Computed values

Crystal, Symmetry, System, Functional, Remark, Isotropic ¹³C hyperfine coupling a [MHz], Axial ¹³C hyperfine coupling b (A∥ = a + 2b) [MHz], Net spin on the atom (in its Voronoi cell) [electrons]
4H-SiC, -, "B(C) defect, 4H polytype, charge +1, spin 1, on the quasi-cubic site of C, about Cs symmetry, nucleus: C with 4 Si at 1.89 to 1.90 Å, 3.08 Å from the atom with the most spin, mean of 2 alike", DD-PBE0 on HSE06 geometries, the ground state is unsure, 5.55, 4.91, 0.103
C, "Fd-3m, No. 227", "V(C)-V(C) pair, charge +1, spin 1/2, about Cs symmetry, nucleus: C with 4 C at 1.54 to 1.56 Å, 4.4 Å from the atom with the most spin", DD-PBE0 on HSE06 geometries, may be spin-contaminated, -12.6, -2.19, -0.018